r2SCAN run on Mg₄Sn₃Ge₃O₁₆ (P3m1) finished: theoretical widest band gap in the vicinity of the Fermi level = 3.069 eV, theoretical HOMO-LUMO gap = 3.069 eV
LDA run on Hf₄Fe (100) (I4/m), 3.8 Å film finished: total magnetic moment per atom = 0.3 μB/atom